DFT results

When Sr2Zn4Ga3Sn [P-4m2] (at a pressure of 2 GPa) is calculated with r2SCAN, the density of states within about 0.2 eV of the Fermi energy is 0.326 states/eV per atom.
When SrPtGa2Ge [I4mm] (at 10 GPa) is calculated with r2SCAN, the density of states within about 0.2 eV of the Fermi energy is 0.336 states/eV per atom.
We ran SevenNet-l3i5+D3(BJ) (machine-learned potential) on Zn3Be2S4Se [I-4m2] and found that its average volume per atom is 17.8 Å³/atom.
When Hf2OCl5 [I4/mmm] (+2% biaxial strain in the (001) plane) is calculated with HSE06, the calculated VBM–CBM gap is 0.00 eV.
When Al3BAs4 [Cm] is calculated with LDA, the calculated smallest direct gap is 0.937 eV.
We ran SG4 on BeZn3Se2Te2 [Pmm2] and found that its extinction coefficient at 193 nm is 2.512.
When BiVCl6 [R-3] is calculated with AM05, the magnetic moment is 0.25 μ_B/atom.
When gold(III) chloride [P2_1/c] (at a pressure of 8 GPa) is calculated with rev-vdW-DF2, the electron effective mass m* is 1.39 m_0.
When Pt3Ga2 [P-3m1] is calculated with r2SCAN, the mass density is 14.32 g cm⁻³, the mean nearest-neighbour (NN) spacing is 2.540 angstrom, the lattice parameter a is 4.295 angstrom, the lattice parameter c is 5.258 angstrom and the first-shell ⟨d⟩ at the Pt site is 2.722 angstrom.
We ran PBEsol on a two-dimensional crystal of ordered SnSe0.5Te0.5 (-1.2% in-plane biaxial strain) and found that its conduction band minimum below the vacuum level is 3.58 eV.
We ran HSE06 on AuAlSnSe4 [I-4] and found that its electron effective mass m* is 0.16 m_0.
We ran rev-vdW-DF2 on lutetium chloride [P6_3/m] and found that its average volume per atom is 23.4 Å³/atom.
When AlB5N3Sb3 [Amm2] is calculated with rev-vdW-DF2, the average volume per atom is 15.0 Å³/atom.
We ran mBEEF on Hf2MoAs6 [C222] and found that its average volume per atom is 16.7 Å³/atom.
When SrYNaSe3 [Cmcm] is calculated with PBEsol, the calculated smallest direct gap is 1.635 eV.
When cobalt diphosphide [Pa-3] is calculated with PET-OMat-S (machine-learned potential), the average volume per atom is 13.3 Å³/atom.
When WTa2Se6 [P-6m2] is calculated with LDA, the density of states within about 0.2 eV of the Fermi energy is 0.560 states/eV per atom.
We ran HISS on VPtSe2Te2 [Cm] (ferromagnetic alignment) and found that its magnetic moment is 0.16 μ_B/atom.
We ran r2SCAN+D3(BJ) on C15H10Se2 [P-1] and found that its mass density is 1.958 g cm⁻³, its mean nearest-neighbour (NN) spacing is 1.213 angstrom, its lattice parameter a is 4.222 angstrom, its b is 9.422 angstrom, its lattice parameter c is 14.95 angstrom and its first-shell ⟨d⟩ at the Se site is 1.634 angstrom.
We ran MS1 on Au4Zn5 [I4/mmm] (remark: doubtful: it includes the strain energy of another functional's geometry) and found that its heat of formation is -0.19 eV atom⁻¹.
We ran r2SCAN on Mg3AsCl3 [Pm] (remark: doubtful) and found that its hole effective mass (harmonic mean over directions) is 0.568 m_0.
When Ni2CrAl3O8 [R-3m] is calculated with rigid-ion Morse (force field) (remark: without LO-TO splitting), the ω_max(Γ) is 929 cm⁻¹.
We ran PET-OMat-S (machine-learned potential) on In6GaAlN8 [P3m1] (remark: without LO-TO splitting) and found that its ω_max(Γ) is 644 cm⁻¹.
We ran r2SCAN on Pd2PtCd2O8 [C2/m] (remark: doubtful) and found that its electron effective mass m* is 1.16 m_0.